hexagonal GaN, Fe-for-Ga substitution paired with an O-for-N substitution (Fe_{Ga}–O_{N}), charge 0, spin 2, about Cs symmetry, nucleus: N with 3 Ga at 1.90 to 1.92 Å and 1 Fe at 2.07 Å, 2.07 Å from the atom with the most spin | DD-PBE0 on HSE06 geometries | isotropic ¹⁴N hfcc 3.24 MHz | axial part b of the ¹⁴N hyperfine interaction (A∥ = a_iso + 2b) 0.63 MHz | ¹⁴N NQCC -1.07 MHz | N↑ − N↓ in the atom's Voronoi cell 0.054 electrons
In-Ga-O in the amorphous phase (In:Ga at. ratio 1:5), O atom (neighbours Ga at 1.82 Å (which has 5 O), Ga at 2.07 Å (6 O), In at 2.08 Å (5 O)), sample 1, generated by quenching, no defect introduced, smeared by 1 eV, energy axis anchored to the peak position measured for ZnO | r2SCAN with a full core hole (remark: not checked against measurements; a learned potential made the glass) | O K-edge absorption cross section at the 1st of 2 peaks 0.82 Mb | oxygen K-edge photoabsorption cross section at peak 2 of 2 1.15 Mb
Σ = 3 (112)/[1-10] symmetric tilt boundary in CsCl-structured NiAl, tensile test normal to the boundary, 0 K, zero in-plane strain, 44-site bicrystal, min. width 4.0 Å, GB separation 13 Å | RPBE (remark: not checked against measurements) | σ_ideal/σ_ideal,bulk − 1, bulk pulled the same way in its primitive cell -14.0 %
Si(110)/SiO₂/HfO₂ stack, Hf atom (bonded to 6 O at 1.96 to 2.15 Å; 5.2 Å from the defect's centre; 1.3 Å into the amorphous HfO2 from the SiO2/HfO2 interface nearest the channel's lower face) at interstitial H (charge +1; 0.2 Å into the amorphous SiO2 from the SiO2/HfO2 interface nearest the channel's lower face) in a stack | r2SCAN ΔSCF on HSE06 geometries (remark: atoms' shifts narrowly missed their lab check; one small model of the interface; without the defect, a final state kept from drawing electrons into an empty level; a final state kept from drawing electrons into an empty level; the frozen core made Hf's shifts 21% too large in test molecules) | ΔBE (Hf 4f, same atom, with defect minus without) 0.01 eV
Al8SbAs7 (F-43m), interstitial Si, an ordered alloy | DD-RSH-CAM | nearest-neighbor Si-Al distance (charge state +2) 2.64 Å | nearest-neighbor Si-As distance (charge state 0) 2.51 Å
first transition state in the aqueous oxidation of the Si-Si bond of SiH(OH)-Si on an edge of a ten-atom cage cut from silicon and capped with H, as on a (100) face (a cluster model of silicon) by peracetic acid with HF, 3 further explicit waters, etchant at 1 mol/L, its parts already together, multistep oxidation; at this point: Si-O forms and H transfer | B3LYP-D4/C-PCM | distance between the central Si and the leaving Si 2.364 Å | imaginary frequency (absolute value) 201 cm-1 | length of the forming Si–O bond 2.091 Å | bond angle between the attacking and departing groups 82 degrees
α-cristobalite SiO2(101) with 4.9 single silanols per nm², band of the antisymmetric C-H stretch of CH3 bonded to Si (6 modes per cell) at the reacting site before the step O-SiMe3* + SiH2(NEt2)2 → O-SiH2(NEt2)* + SiMe3(NEt2) (earlier: SiMe3(NMe2) binds at O-H and loses NMe2 as HNMe2), 1.6 nm² cell | r2SCAN+rVV10 (remark: such values missed their lab check in r2SCAN+rVV10) | harmonic vibrational frequency of the band's lowest mode 3089 cm-1 | maximum harmonic wavenumber among the band's modes 3098 cm-1 | harmonic wavenumber ν̃ probed by a surface-normal electric field 3097 cm-1 | band position (harmonic, electric vector parallel to the surface) 3091 cm-1
amorphous In-Ga-Zn oxide (In:Ga:Zn = 2:3:1), O vacancy with one H 2.3 Å away (charge 0; as H on metal; the missing O was bonded to 2 In and 1 Ga; the metals nearest to the vacant site are Ga at 1.7 Å, In at 1.8 Å, In at 2.5 Å, Ga at 2.9 Å and Zn at 3.1 Å) | HSE06 on r2SCAN geometries (remark: not checked against measurements; a learned potential made the glass; this form is never the stable one in HSE06) | square root of the second central moment of the full EPR spectrum due to In, Ga and H hyperfine interactions 150.5 mT | standard deviation of the full EPR spectrum due to In, Ga and H hyperfine splittings excluding the largest-contributing nucleus 49.5 mT | fractional spin participation ratio in a supercell of approximately 170 atoms 0.055